{"compound": "beta-gallia", "system": "iron-for-gallium substitution (Fe_Ga), charge 0, spin 5/2, on the Ga site with 6 O at a mean 2.00 Å, about Cs symmetry, nucleus: Ga with 4 O at 1.83 to 1.86 Å, 3.3 Å from the atom with the most spin, mean of 2 alike", "method": "DD-PBE0 on HSE06 geometries", "nuclear quadrupole coupling constant (NQCC) of gallium-69 [MHz]": 14.3, "spin-up minus spin-down electron count in the atom's Voronoi cell [electrons]": 0.005}
{"compound": "gallium(III) nitride", "system": "boron-for-gallium substitution next to a boron-for-gallium substitution (B_Ga–B_Ga), charge +1, spin 1/2, about C1 symmetry, nucleus: Ga with 4 N at 1.94 to 2.00 Å, 3.26 Å from the atom with the most spin", "method": "DD-PBE0 on HSE06 geometries", "nuclear quadrupole coupling constant (NQCC) of gallium-69 [MHz]": 7.44, "spin-up minus spin-down electron count in the atom's Voronoi cell [electrons]": -0.002}